Computed values

Calculations on Ni2CoAl3 (space group P4/mmm) with r²SCAN yield a formation energy per atom of -0.64 eV atom⁻¹.
Calculations on Mg2HfGeO6 (space group R3) (ordered, space group R3, 23% unlike pairs) with rMS-RPBEl (remark: doubtful: it includes the strain energy of another functional's geometry) yield a formation energy per atom of -2.43 eV atom⁻¹.